Simulation summary

monolayer MoS2 on Ga(010) | r2SCAN+rVV10 | unrelaxed work of separation: 0.567 J/m² | spacing: 2.592 Å | work function of the contact: 4.808 eV